gas-phase reaction Al(CH3CH(CH3)O)(CH3)2 + cyclo[NHSiH2NHSiH2] → Al(cyclo[NSiH2NHSiH2])(CH3)2 + CH3CH(CH3)OH, second reactant: a molecular model of a silazane ring of two Si; surface modeled: silicon nitride by ωB97X-D3(BJ) (remark: a structure keeps a stray imaginary mode) → length of the reacting H–N bond in the second reactant 1.00 Å, Mayer bond order in reactant 2 of the H–N bond involved in the reaction 0.96
the transition state of the gas-phase reaction HN(CH3)2 + Si(OCH3)(OSiH3)3 → CH3OH + Si(OSiH3)3(N(CH3)2), singlet path, step 2 of 2; second reactant: a molecular model of a methoxy group; surface modeled: silica by ωB97X-D3(BJ) → H–N distance (bond broken in the reaction) 1.16 Å, H-N MBO (bond broken on reaction) 0.63, Si–O distance (bond broken in the reaction) 2.71 Å, Si-O MBO (bond broken on reaction) 0.06, hydrogen–oxygen distance for the bond that the reaction forms 1.37 Å, bond order (Mayer) of the H–O bond formed on going from reactants to products 0.34